amorphous SiO2 with 4.1 OH groups/nm², N atom (in C2H6NZr; bonded to 2 C and Zr) of the adsorbed product of the step O-H* + (O)2Zr(NMe2)2* → (O)3Zr(NMe2)* + HNMe2 (earlier: Zr(NMe2)4 binds at O-H and loses NMe2 as HNMe2, then the grafted group loses NMe2 as HNMe2 to another O-H), at a coverage of 0.69/nm² | HSE06 ΔSCF on r2SCAN+rVV10 geometries (remark: not checked against measurements; one small patch, and a learned potential made the glass; the surface is metastable, as it has a lower form; the product may have lower forms) | ΔEb(N 1s) vs. gas-phase Zr[N(CH3)2]4 (N bonded to 2 C and Zr) 1.07 eV
amorphous InGaZnO4 with 6.9 OH groups/nm², N atom (in C11H24N3Zr; bonded to 2 C and Zr, and to Ga of the surface) of reacted ZrCp(NMe2)3 (turned into C11H24N3Zr (with H from the slab, on Ga and O)), at a coverage of 0.86/nm² | HSE06 ΔSCF on r2SCAN+rVV10 geometries (remark: not checked against measurements; one small patch, and a learned potential made the glass; the surface is metastable, as it has a lower form; other products may be lower) | shift in N 1s binding energy from N bonded to 2 C and Zr in gas-phase ZrCp(NMe2)3 (mean over 3 atoms) 1.01 eV
bare (0001) face of beta-Si3N4, N atom (in C10H29N5Ta; bonded to 2 C and Ta; N-C 1.45 to 1.46 Å, N-Ta 1.99 Å) of reacted Ta(NMe2)5 (split into C8H23N4Ta (on N and Si), H (on N) and C2H6N (on Si)), at a coverage of 0.67/nm² | HSE06 ΔSCF on r2SCAN+rVV10 geometries (remark: not checked against measurements; the surface is metastable, as it has a lower form; other products may be lower) | N 1s core-level shift referenced to N with 2 C neighbours and one Ta neighbour in Ta(NMe2)5 vapour, averaged over 5 such atoms 1.55 eV
hydroxylated monoclinic HfO2(-111) surface (2.3 terminal OH/nm², 2.3 bridging OH/nm²), N atom (in C10H31N5Ta; bonded to 2 C and Ta; one of 4 alike) of reacted Ta(NMe2)5 (turned into C10H31N5Ta (with H from the slab, on Hf and O)), at a coverage of 0.76/nm² | PBEsol ΔSCF on r2SCAN+rVV10 geometries (remark: not checked against measurements; other products may be lower) | N 1s core-level shift referenced to N with 2 C neighbours and one Ta neighbour in Ta(NMe2)5 vapour, averaged over 5 such atoms -0.61 eV
clean Cu(111), N atom (bonded to 2 C and Mo, and to Cu of the surface; one of 2 alike) of intact adsorbed Mo(NtBu)2(NMe2)2, at a coverage of 0.67/nm² | RPBE ΔSCF on r2SCAN+rVV10 geometries (remark: not checked against measurements) | core-level N 1s binding-energy shift (relative to N bonded to 2 C and Mo in gaseous Mo(NtBu)2(NMe2)2, after adding the adsorbate-free surface's work function) 0.24 eV
SiO2/Al0.25Ga0.75N (polar faces), N atom (bonded to 1 Si at 1.80 Å and 3 Ga at 2.00 to 2.02 Å; 3.3 Å from the defect's centre; 0.5 Å into the Al0.25Ga0.75N from the interface at the N face (000-1) of Al0.25Ga0.75N) at an N dangling bond (backed by two Al and one Ga) with O in place of the N (charge 0; 1.0 Å into the Al0.25Ga0.75N from the interface at the N face (000-1) of Al0.25Ga0.75N) in a stack | PBEsol ΔSCF on HSE06 geometries (remark: atoms' shifts narrowly missed their lab check; one small model of the interface) | N 1s XPS chemical shift relative to the average binding energy inside defect-free Al0.25Ga0.75N 0.97 eV | N 1s ΔBE (initial-state part, ref. mean BE inside Al0.25Ga0.75N without the defect) 0.83 eV | ΔEB(N 1s), final-state component, referred to the average line inside the Al0.25Ga0.75N in the defect-free structure 0.14 eV
Al2SiO5 on GaN(0001), N atom (bonded to 1 Ge at 1.92 Å and 3 Ga at 1.96 to 2.02 Å; bonded to the added Ge; 1.5 Å into the GaN from the interface at the Ga face (0001) of GaN) at a Ga dangling bond (backed by three N) with Ge in place of the Ga (charge +1; spin moment 1 μB; 0.9 Å into the GaN from the interface at the Ga face (0001) of GaN) in a stack | HSE06 ΔSCF (remark: atoms' shifts narrowly missed their lab check; one small model of the interface; the mean of any spin-split line) | N 1s core-level shift (CLS) referenced to the same atom in the defect-free cell 1.06 eV
wurtzite AlN (space group P63mc), Ca on Al's site next to Si on Al's site, charge 0, atom: N with 1 Si at 1.71 Å, 2 Al at 1.87 to 1.89 Å and 1 Ca at 2.23 Å, 1.7 Å from the defect | PBEsol ΔSCF on r2SCAN geometries (remark: such values missed their lab check) | N 1s BE shift vs. pristine crystal -0.11 eV
Si3N4 on the polar faces of GaN, N atom (bonded to 1 N at 1.61 Å and 3 Si at 1.74 to 1.99 Å; 1.6 Å from the defect's centre; 4.7 Å into the amorphous Si3N4 from the interface at the Ga face (0001) of GaN) at an N dangling bond (backed by two Si) (charge +1; 3.6 Å into the amorphous Si3N4 from the interface at the Ga face (0001) of GaN) in a stack | r2SCAN ΔSCF on HSE06 geometries (remark: atoms' shifts narrowly missed their lab check; one small model of the interface) | N 1s core-level shift (CLS) referenced to the same atom in the defect-free cell 2.69 eV
SiO2/Si3N4 stack, N atom (bonded to 3 Si at 1.66 to 1.84 Å; 2.8 Å from the defect's centre; 0.9 Å into the amorphous Si3N4 from the interface) at an O vacancy (charge -2; 0.4 Å into the amorphous SiO2 from the interface) in a stack | r2SCAN ΔSCF on HSE06 geometries (remark: atoms' shifts narrowly missed their lab check; one small model of the interface; the carrier is trapped on other atoms nearby) | N 1s core-level shift (CLS) referenced to the same atom in the defect-free cell -2.68 eV
gaseous nitrous oxide (N2O), N atom (bonded to N), isolated gas-phase molecule | CCSD(T) with a fixed core hole on r2SCAN+rVV10 geometries | ΔBE(N 1s) vs. gas-phase NH3 (reference N bonded to 3 H) 3.14 eV
bare Ge(100), with buckled dimers (p(2×2)), N atom (bonded to N and C, and to Ge of the surface) of intact adsorbed benzotriazole, coverage 0.78 per nm² | PBEsol ΔSCF on r2SCAN+rVV10 geometries (remark: not checked against measurements; less sure, as electrons probably drifted into a level that the hole pulls down) | core-level N 1s binding-energy shift (relative to N bonded to N and C in gaseous benzotriazole) 0.45 eV
monoclinic ZrO2 (space group P21/c), N on O's site next to Sr on Zr's site, charge -1, on the O site with 3 Zr at 2.05 to 2.16 Å, atom: N with 1 O at 1.53 Å, 3 Zr at 2.08 to 2.53 Å and 1 Sr at 2.68 Å, part of the defect | r2SCAN ΔSCF (remark: such values missed their lab check) | N 1s core-level binding energy shift relative to substitutional N on the O site in charge state -1 2.58 eV | initial-state term of ΔEB(N 1s) (reference: N on the O site, defect charge -1) 2.14 eV | final-state screening term in ΔEB(N 1s) relative to N_O(q = -1) 0.44 eV